Sc2SiTi (I-4); r²SCAN (remark: the magnetic order is undecided); largest atom-resolved magnetic moment 1.10 Bohr magnetons; spontaneous magnetization 0.00 T; absolute value of the spin polarization at E_F 0.00 %; energy change from FM to the most stable non-FM ordering -4 meV per magnetic atom
rutile iron dioxide; r2SCANh; largest atom-resolved magnetic moment 3.13 Bohr magnetons; spontaneous magnetization 0.00 T; energy change from FM to the most stable non-FM ordering -164 meV per magnetic atom
Fe4Ir9Rh3 (P4/mmm); r²SCAN; largest atom-resolved magnetic moment 3.23 Bohr magnetons; spontaneous magnetization 0.00 T; absolute value of the spin polarization at E_F 0.00 %; energy change from FM to the most stable non-FM ordering -15 meV per magnetic atom
NaCu2F6 (C2/m); r²SCAN (remark: the magnetic order is undecided); largest atom-resolved magnetic moment 1.02 Bohr magnetons; spontaneous magnetization 0.32 T; energy change from FM to the most stable non-FM ordering 0.0 meV per magnetic atom